First-principles data

At the DFT-PBE level, SrMg2N2 (11-20) (P-3m1, no. 164) (5.5 Å thick film) (remark: doubtful: the gap is so narrow that the bands may be crossed or inverted) shows a theoretical band-gap energy of 0.1 eV. At the GFN1-xTB (tight binding) level, the N_C defect (site 3 of 5) in TaSi4C5 (R3m, no. 160) (on 1 of 20 sublattice sites) shows an electronic density of states near the Fermi level (within about 0.4 eV) of 0.226 states/eV per atom. At the DFT (LDA) level, ordered In0.25Ga0.75Te (I422, no. 97) shows a maximum zone-centre vibrational frequency of the computational cell of 224.1 cm-1. At the DFT-PBEsol level, Fe7Co5NiPt (Amm2) shows an electronic density of states near the Fermi level (within about 0.4 eV) of 0.832 states/eV per atom, a spin polarization ratio near the Fermi energy of -61.89 % and a maximum spin magnetic moment on a single atom of 2.908 Bohr magnetons. At the DFT (LDA) level, fluorite strontium fluoride (Fm-3m, no. 225) shows a theoretical band-gap energy of 6.9 eV. At the DFT-PBE level, the Ba_Cs defect in alpha-cesium chloride (25% Ba substitution) shows a length of lattice vector a of 4.128 Å, a mean distance between the dopant and its 8 nearest neighbours of 3.575 Å and a relative variation of the volume per atom of -5.122 %. At the DFT-PBE level, Pb2SnSeTe2 (10-10) (P-3m1, no. 164) (7.8 Å thick film) shows a surface formation energy of 0.3 J/m^2. At the MACE-MPA-0 (machine-learned potential) level, a sheet of TaNb3C2S4 shows a mixing energy relative to isostructural Nb2CS2 and Ta2CS2 sheets of -5.950 meV per atom. At the rSCAN level, ScInAlGaO6 (R3, no. 146) shows an enthalpy of mixing ΔH_mix from the R3 end members In2AlGaO6 and Sc2AlGaO6 of 5.940 meV per atom. At the DFT-r2SCAN level, Au substituting for Cd in rock-salt CdS (Fm-3m) (1 in 16) shows a length of lattice vector a of 5.469 Å, a mean distance between the dopant and its 6 nearest neighbours of 2.681 Å and a relative variation of the volume per atom of 0.277 %. At the r2SCAN+rVV10 level, β-zirconium nitride iodide shows a harmonic mean of the directional hole effective masses of 0.676 m0. According to SevenNet-l3i5 (machine-learned potential), Hf2CH (11-20) (R-3m, no. 166) (9.8 Å thick film) has a surface formation energy of 1.8 J/m^2. At the r2SCAN+rVV10 level, a neutral O vacancy (site 3 of 3) in CrO3 (Ama2) (32-atom cell) (remark: doubtful) shows a maximum spin magnetic moment on a single atom of 0.673 Bohr magnetons. According to PET-OMat-S (machine-learned potential), the neutral Vac_Sn defect (6-fold site) in γ-tin(IV) nitride (Sn-rich environment, 28 atoms per supercell) has a ΔE_f of 7.2 eV. At the DFT-PBE level, the neutral Vac_Se defect (next to 1 Bi and 2 Sb) in a sheet of BiSbSe2Te (calculated in a cell of 20 atoms) (remark: doubtful) shows an electron affinity (EA) of 4.6 eV. At the DFT-PBEsol level, the Mo_W defect in HfWO4 (Cmmm, no. 65) (on 1 of 4 sublattice sites) shows a length of lattice vector a of 6.747 Å, a b-axis length of 6.867 Å, a c of 3.082 Å, a mean distance between the dopant and its 6 nearest neighbours of 2.094 Å and a relative variation of the volume per atom of 0.597 %.